| Compound | System | Method | Remark | Lowest-formation-energy charge state with the Fermi level at the valence band edge of amorphous La2O3 [e] | Defect charge state with the Fermi level at the conduction band edge of amorphous La2O3 [e] |
|---|---|---|---|---|---|
| interstitial O near the a-La2O3/a-SiO2 interface | 5.3 Å into the amorphous La2O3 from interface 1, bonded to 3 La + 1 O at charge +2, bonded to 4 La at charge -2 | r²SCAN | one site in one model; shallow levels aren't counted; includes a wider rearrangement of the stack; the defect moves or rebonds away from this site | 2 | -2 |